Calculated properties

crystal, symmetry, method, remark, energy relative to the NiAs type structure [meV/atom]
SnTe, F-43m, HSE06, doubtful: it includes the strain energy of another functional's geometry, 236.1